Simulation summary

Ti8Cr (I4/mmm) by DFT-r2SCAN -> lattice constant a 9.751 Å, c 3.133 Å, ρ_calc 4.850 g/cm3, ⟨dNN⟩ 2.675 Å
KAlSeS (P-1), P-1 order with 43% unlike pairs by TM (remark: doubtful: it includes the strain energy of another functional's geometry) -> formation energy from the elements -1.23 eV atom⁻¹